AuCuZn$_2$ (Pmmn), under biaxial strain of -2.4% in the (001) plane | PET-OMat-S (machine-learned potential) | total energy per atom referenced to zero strain: 5.880 meV atom⁻¹ | direction-averaged in-plane stress σ$_{ip}$ (positive for tension): -2.793 GPa
W$_2$O$_5$ (C2/c), -3% (001) biaxial strain, out-of-plane dimension fixed | PET-MAD-S 1.6 (machine-learned potential) | total energy per atom referenced to zero strain: 29.80 meV atom⁻¹ | direction-averaged in-plane stress σ$_{ip}$ (positive for tension): -13.56 GPa
Ti$_4$IrCo (P4/mmm), under +3.6% shear between [100] and [001] | SevenNet-0 (machine-learned potential) | total energy per atom referenced to zero strain: 2.834 meV atom⁻¹ | σ$_{shear}$: 1.677 GPa
Ga$_4$AlInN$_6$ (Cmmm), uniaxially strained by +1.6% along [001] | GFN1-xTB (tight binding) | total energy per atom referenced to zero strain: 1.691 meV atom⁻¹ | tension-positive uniaxial stress: 2.928 GPa
La$_2$Au$_4$Zn$_2$AlGa (C222), under +3.6% shear between [100] and [010] | GGA-PBEsol | total energy per atom referenced to zero strain: 2.569 meV atom⁻¹ | σ$_{shear}$: 1.113 GPa
21R-SiC, uniaxially strained by -3% along [1$\bar{1}$00] | Tersoff (force field) | total energy per atom referenced to zero strain: 13.30 meV atom⁻¹ | tension-positive uniaxial stress: -13.68 GPa
Cd₂SSeTe₂Zn₂ (Amm2, orthorhombic), -1.6% (001) biaxial strain | Stillinger-Weber (force field) | total energy per atom referenced to zero strain: 3.737 meV atom⁻¹ | direction-averaged in-plane stress σ$_{ip}$ (positive for tension): -1.424 GPa
GaAl$_3$SbAs$_3$ (P3m1), +2.4% (0001) biaxial strain, out-of-plane dimension fixed | MACE-MPA-0 (machine-learned potential) | total energy per atom referenced to zero strain: 12.95 meV atom⁻¹ | direction-averaged in-plane stress σ$_{ip}$ (positive for tension): 3.223 GPa